Calculated properties

* Mn₃Fe₄(103) (space group I4/mmm, #139): r2SCAN meta-GGA surface energy per unit area 2.1 J m-2
* NaCaP(101̄1) (space group P6̄2m, #189): r2SCAN meta-GGA surface energy per unit area 0.7 J m-2
* BaMn₂Fe₄O₁₁(010) (space group Cc, #9): r2SCAN+U surface energy per unit area 1.6 J m-2
* NiSO₄ (nickel(II) sulfate) (space group Cmcm, #63), (011)-oriented surface: r2SCAN+U surface energy per unit area 0.7 J m-2